{"compound": "MAX-phase V2GaN (10-12)", "method": "r²SCAN", "E_surf [J m-2]": 1.81}
{"compound": "CuNi3O6", "space_group": "Cmmm", "method": "r²SCAN", "magnetization M [μ_B/atom]": 0.10}
{"compound": "K8Sb2Se", "space_group": "Immm", "method": "r²SCAN", "heat of formation [eV/atom]": -0.74}
{"compound": "Ti4BeN2", "space_group": "Cmcm", "method": "r²SCAN", "ρ_calc [g/cm³]": 4.68, "formation energy ΔE_cp relative to the most competing phases [meV/atom]": -6, "atomization energy per atom [eV/atom]": 5.87, "Fermi-level density of states [per eV per atom]": 0.37}
{"compound": "SbPO2F6", "space_group": "P-1", "method": "r2SCAN+rVV10", "rigidity modulus [GPa]": 8, "E-modulus [GPa]": 20}
{"compound": "LiNb2O5 (021)", "space_group": "Cmcm", "method": "r²SCAN", "workfunction [eV]": 2.25}
{"compound": "AgBr2Cl", "space_group": "Cm", "method": "r²SCAN", "volume [Å3/atom]": 27.8}
{"compound": "Co6Sn2B", "space_group": "Fm-3m", "method": "r²SCAN", "largest site-resolved magnetic moment [μB]": 1.03, "μ_0M_s [T]": 0.00, "modulus of the electron spin polarization P(E_F) [%]": 0.00, "FM stabilisation energy against the most favourable competing order [meV per magnetic atom]": -12}